First-principles data

We ran HISS on BiY2O2 (I4/mmm) (remark: without LO-TO splitting) and found that its highest Γ-point phonon frequency is 554 cm-1.

We ran GGA-PBEsol on Sr2RhGa (R3m) (remark: without LO-TO splitting) and found that its highest Γ-point phonon frequency is 222 cm-1.

We ran GGA-PBEsol on TaRhCo (P63/mmc) (remark: without LO-TO splitting) and found that its highest Γ-point phonon frequency is 265 cm-1.

When Y2SiSe (P4/mmm) is calculated with r2SCAN meta-GGA (remark: without LO-TO splitting), the highest Γ-point phonon frequency is 278 cm-1.